DFT results

Crystal; System; Functional; Remark; ¹¹⁵In quadrupolar coupling constant C_Q [MHz]; η (EFG)
low-density a-InGaZnO4 (ρ = 5.53 g/cm³); "In atom (bonded to 5 O and 1 H; to 5 O without the defect; 2.34 Å from the defect) at interstitial H (charge -1; as H on metal; nearest metals In at 1.9 Å, In at 2.3 Å, Ga at 3.2 Å, In at 3.2 Å and In at 3.3 Å)"; r2SCAN meta-GGA; "such values missed their lab check, which had only other elements; a learned potential made the glass; usually not the lowest form at this charge"; -346; 0.17